Simulation summary

We ran hybrid DFT (HSE06) on Cs4SnF3 (space group I-43m) and found that its calculated E_g^dir is 2.59 eV and its calculated band gap including spin-orbit coupling is 2.55 eV.
When rhombohedral potassium niobium telluride (KNbTe₂) (space group R3m) is calculated with r2SCAN+rVV10, the crystal density is 5.77 g/cm3, the decomposition energy (negative if stable) is 35 meV atom⁻¹ and the atomization energy per atom is 3.97 eV per atom.
When a (0 1 0) slab of orthorhombic niobium fluoride (Nb₃F₇) (space group Cmce) (slab: large) is calculated with the study of adsorption in HSE06+D4 (starting from r2SCAN+rVV10's structures), the E_ads of CO (HSE06+D4) is -0.61 eV.
When ZrPd16Au8Zn11Al12 (space group P-3m1) is calculated with DFT (r2SCAN), the volume is 15 Å3/atom.
We ran r2SCAN+rVV10 on monoclinic silver beryllium gold oxide (AgBe₆Au₁₁O₂₄) (space group C2/m) and found that its volume is 12 Å3/atom.
We ran r2SCAN with independent particles and HSE06's gap, where absorption reaches 1 per μm on Li2Ba2Mg2Al2GeSiN8 (space group P-4) (gap: HSE06, wavelength: 589, thickness: 500) (remark: by direct transitions alone, 0.34 eV above the indirect gap) and found that its photon energy at which the absorption coefficient reaches 1 μm⁻¹ is 3.84 eV.
We ran r2SCAN+D4 on rhombohedral Bi₂Sb₂Te₇ (space group R3̄m) and found that its volume is 34 Å3/atom.
We ran a hydrogen-like model (on r2SCAN's band mass) on a Naᵢ center in hexagonal barium hexagallate (space group P6₃mc) (remark: a hydrogen-like estimate) and found that its donor transition level below the conduction band minimum is 0.02 eV and its depth of the defect's deepest level from the nearer band edge is 0.02 eV.
We ran r2SCAN+rVV10 on a (0 0 1) slab of orthorhombic CsBaTi₅NbBi₄Sb₄ (space group Fmm2) and found that its surface energy γ is 0.2 J/m2.
We ran DFT (r2SCAN) on cubic zirconium arsenide (Zr₄As₃) (space group I4̄3d) and found that its magnetization M is 0.0 μB/atom.
We ran DFT (r2SCAN) on the (221) surface of LuSc2WRu4 (space group P4/mmm) and found that its WF is 3.6 eV.
When tetragonal Ta-W-Pt compound TaWPt (space group P4/nmm) is calculated with revTPSS, the crystal density is 19.13 g/cm3 and the N(E_F) is 0.91 per eV per atom.
We ran r2SCAN+U+rVV10 on Cu(HSO4)2 (space group P21/c) and found that its shear modulus is 20 GPa and its elastic modulus is 49 GPa.
We ran HSEsol on CuIn27As27I (space group R3) and found that its calculated bandgap is 0.3 eV.
We ran DFT (PBEsol) on a neutral v_O center in orthorhombic protactinium vanadium oxide (PaVO₅) (space group Pbcm) and found that its total magnetic moment change ΔM upon vacancy formation is 1.45 Bohr magnetons.
We ran r2SCAN+rVV10 on CuIrTe4 (space group P2/m) and found that its magnetization M is 0.0 μB/atom.
We ran DFT (r2SCAN) on trigonal sodium thorium phosphide (Na₂ThP₂) (space group P3̄m1) and found that its volume is 25 Å3/atom.
We ran hybrid DFT (HSE06) on rhombohedral gallium selenate (space group R3̄) and found that its calculated bandgap is 5.0 eV.
We ran DFT (r2SCAN) on a neutral Cu vacancy in Rh3CuGa2 (space group P-3m1) (Cu-rich) and found that its energy of formation is 1.1 eV.
We ran r2SCAN+rVV10 on rhombohedral lead scandium telluride (PbScTe₂) (space group R3̄m) and found that its magnetization M is 0.0 μB/atom.
We ran r2SCAN+rVV10 on cubic sodium copper chloride (Na₇CuCl₈) (space group Fm3̄m) and found that its ΔH_f is -1.9 eV per atom.
When the (11-20) surface of BN (space group R3m) is calculated with r2SCAN+rVV10, the surface energy γ is 3.1 J/m2.
We ran DFT (r2SCAN) on Na3B3C20 (space group Pm-3n) and found that its volume is 6 Å3/atom.
We ran DFT (r2SCAN) on tetragonal scandium vanadium silicide (ScVSi) (space group P4/nmm) and found that its volume is 17 Å3/atom.